We ran DFT-r2SCAN on Hg₃Te₂Br₂ [I2₁3, No. 199] and found that its r2SCAN high-frequency relative permittivity is 6.80.
We ran DFT-r2SCAN on CuZn3InS5 [P1] and found that its r2SCAN high-frequency relative permittivity is 6.22.
We ran DFT-r2SCAN on SrGa2S4 [Cccm] and found that its r2SCAN high-frequency relative permittivity is 4.85.
When Mo₂InLiO₈ [C2/c, No. 15] is calculated with DFT-r2SCAN, the r2SCAN high-frequency relative permittivity is 4.61.
We ran DFT-r2SCAN on YScSe3 [Pnma] and found that its r2SCAN high-frequency relative permittivity is 8.55.
We ran DFT-r2SCAN on In₂BaF₈ [C2/m, No. 12] and found that its r2SCAN high-frequency relative permittivity is 2.60.
We ran DFT-r2SCAN on GaCdAgTe₃ [Cc, No. 9] and found that its r2SCAN high-frequency relative permittivity is 9.24.
When K₂Se₅ [P2₁2₁2₁, No. 19] is calculated with DFT-r2SCAN, the r2SCAN high-frequency relative permittivity is 6.63.
We ran DFT-r2SCAN on ZnCu₂SiSeS₃ [Pc, No. 7] and found that its r2SCAN high-frequency relative permittivity is 7.08.
When BeHg₂MgO₄ [I4̄2m, No. 121] is calculated with DFT-r2SCAN, the r2SCAN high-frequency relative permittivity is 8.25.
When Ba3Ti2O7 [I4/mmm] is calculated with DFT-r2SCAN, the r2SCAN high-frequency relative permittivity is 5.15.
When Pb₃SrS₄ [R3̄m, No. 166] is calculated with DFT-r2SCAN, the r2SCAN high-frequency relative permittivity is 9.12.
When ordered Mg₀.₈Zn₀.₂S [R3m, No. 160] is calculated with DFT-r2SCAN, the r2SCAN high-frequency relative permittivity is 4.07.
We ran DFT-r2SCAN on PdSrTeO₆ [P312, No. 149] and found that its r2SCAN high-frequency relative permittivity is 4.46.
When Ga₄Pr₃LaO₁₂ [Pm, No. 6] is calculated with DFT-r2SCAN, the r2SCAN high-frequency relative permittivity is 4.55.
When TiCaGeO₅ [C2/c, No. 15] is calculated with DFT-r2SCAN, the r2SCAN high-frequency relative permittivity is 4.32.
When CsBr₃ [Pnma, No. 62] is calculated with DFT-r2SCAN, the r2SCAN high-frequency relative permittivity is 3.27.
When Al₂ZnGeN₄ [Pmn2₁, No. 31] is calculated with DFT-r2SCAN, the r2SCAN high-frequency relative permittivity is 4.78.
When Sb₄O₅Br₂ [P2₁/c, No. 14] is calculated with DFT-r2SCAN, the r2SCAN high-frequency relative permittivity is 5.13.
We ran DFT-r2SCAN on TbKSe₄ [P4/nbm, No. 125] and found that its r2SCAN high-frequency relative permittivity is 6.53.
When Sc2SeO6 [P212121] is calculated with DFT-r2SCAN, the r2SCAN high-frequency relative permittivity is 4.23.
When SrTiN2 [P4/nmm] is calculated with DFT-r2SCAN, the r2SCAN high-frequency relative permittivity is 7.23.
When cubic Sn₂K₂O₃ is calculated with DFT-r2SCAN, the r2SCAN high-frequency relative permittivity is 4.73.
We ran DFT-r2SCAN on ZnCu₂SiTeS₃ [P1, No. 1] and found that its r2SCAN high-frequency relative permittivity is 7.79.
We ran DFT-r2SCAN on CaPbZr2O6 [P1] and found that its r2SCAN high-frequency relative permittivity is 4.91.
We ran DFT-r2SCAN on Sr₃Si₂As₄ [C2/c, No. 15] and found that its r2SCAN high-frequency relative permittivity is 8.35.
We ran DFT-r2SCAN on ZnAlAsS [R3m] and found that its r2SCAN high-frequency relative permittivity is 6.76.
We ran DFT-r2SCAN on orthorhombic LaBO₃ and found that its r2SCAN high-frequency relative permittivity is 3.61.
When BaGeTeO6 [P-6c2] is calculated with DFT-r2SCAN, the r2SCAN high-frequency relative permittivity is 3.25.
We ran DFT-r2SCAN on titanite-type AlCaSiO₄F and found that its r2SCAN high-frequency relative permittivity is 2.78.
We ran DFT-r2SCAN on Ga₂Li₂GeS₆ [Fdd2, No. 43] and found that its r2SCAN high-frequency relative permittivity is 4.65.
We ran DFT-r2SCAN on Zn₂GeTe₄ [I4̄2m, No. 121] and found that its r2SCAN high-frequency relative permittivity is 9.58.